Computed values

Nb2Ni (space group Fmmm), on the lattice of Nb2Pd; PET-OMat-S (machine-learned potential); bulk modulus B: 122 GPa
inverse Heusler Mn2CuSi; DFT-HSE06 (remark: doubtful); near-Fermi-level density of states (DOS, window half-width ≈ 0.2 eV): 0.204 states/eV per atom; degree of spin polarisation around EF: 14.84 %; largest local spin magnetic moment μ_spin: 3.837 Bohr magnetons
4Hc-TaSe2 (space group P63mc); rev-vdW-DF2; near-Fermi-level density of states (DOS, window half-width ≈ 0.4 eV): 0.678 states/eV per atom
Ca2B2SiO7 (space group P-421m); DFT-r2SCAN (remark: doubtful); harmonic mean of the directional hole effective masses: 3.578 m0
rhombohedral Ga4AlN2As3 (space group R3m, no. 160), +1% biaxial strain in the (0001) plane; PET-MAD-S 1.6 (machine-learned potential); cell volume per atom: 18 Å³/atom
orthorhombic Tl2AgSb (space group Amm2, no. 38); MS-PBEl; near-Fermi-level density of states (DOS, window half-width ≈ 0.2 eV): 0.322 states/eV per atom
tetragonal Ti2Rh8Zn3InGa2 (space group I4/mmm, no. 139); r2SCAN+rVV10 (remark: doubtful: it includes the strain energy of another functional's geometry); enthalpy of formation: -0.7 eV/atom
Ba2WAlO6 (space group Fm-3m); rSCAN; enthalpy of formation: -3.0 eV/atom
Cd5Zn2S6Se (space group R3m), -3% uniaxial strain along [0001]; PET-OMAD-S (machine-learned potential); elastic strain energy: 4.970 meV/atom; σ (uniaxial, tension positive): -2.200 GPa
cubic Sc2GeS4 (space group Fd-3m, no. 227); mBJ; calculated band-gap energy: 1.1 eV
tetragonal Hf2CrRh (space group P4/mmm, no. 123); DFT-PBEsol; magnetization M: 0.2 μB per atom
TiCoAl (space group P-62m); WC (remark: doubtful: it includes the strain energy of another functional's geometry); enthalpy of formation: -0.5 eV/atom
tetragonal MgPd5Ga2 (space group I4/mmm, no. 139), on the lattice of MgPd5Cd2; DFT-PBEsol; elastic constant C33: 121.1 GPa; elastic constant C44: 57.66 GPa; isotropic Poisson ratio (VRH): 0.340; polycrystalline longitudinal sound velocity: 4.027 km/s; vt (polycrystal): 1.982 km/s; θD from elastic constants: 264.6 K
hexagonal ZrPdGa (space group P63/mmc, no. 194); OFR2; near-Fermi-level density of states (DOS, window half-width ≈ 0.2 eV): 0.513 states/eV per atom
orthorhombic As2Se3 (space group Pnma, no. 62); DFT (LDA); electron band mass: 0.29 m0 [experiment: As2Se3 (phase not stated): electron mass = 0.36 m_e]
tetragonal MgScAl6 (space group P4/mmm, no. 123), +1% biaxial strain in the (001) plane, other dimensions held; DFT-r2SCAN; near-Fermi-level density of states (DOS, window half-width ≈ 0.2 eV): 0.382 states/eV per atom; elastic strain energy: 2.316 meV/atom; ⟨σ∥⟩ (tension positive): 2.008 GPa
rhombohedral CaCrF6 (space group R-3, no. 148); DFT-HSE06 (remark: doubtful: it relaxed to a cell whose proportions differ from the given one's by over 8%); enthalpy of formation: -3.2 eV/atom
RbSbV2O6 (space group I-42m), at 9 GPa; WC; magnetization M: 0.0 μB per atom
In3Bi6SbAs2 (space group C2/m); DFT (LDA); calculated band-gap energy: 0.0 eV
orthorhombic U3O8 (space group Cmmm, no. 65), started as Cmmm; DFT-HSE06; magnetization M: 0.2 μB per atom
Ti3Rh2Cu (space group P-3m1); DFT-r2SCAN; theoretical density: 7.795 g/cc; mean NN distance: 2.654 Å; unit-cell parameter a: 4.344 Å; unit-cell edge length c: 5.383 Å; ⟨d⟩ from the Rh site to its 11 NNs: 2.776 Å
orthorhombic Mn4Pt2CuAu (space group C222, no. 21); DFT-PBEsol; near-Fermi-level density of states (DOS, window half-width ≈ 0.2 eV): 0.401 states/eV per atom; degree of spin polarisation around EF: -1.39 %; largest local spin magnetic moment μ_spin: 3.466 Bohr magnetons
tetragonal YSc2Sb3 (space group I4/mmm, no. 139); WC; near-Fermi-level density of states (DOS, window half-width ≈ 0.2 eV): 0.176 states/eV per atom
orthorhombic Pd4AuCuSn2 (space group Pmmm, no. 47); PET-OMat-S (machine-learned potential); enthalpy of formation: -0.4 eV/atom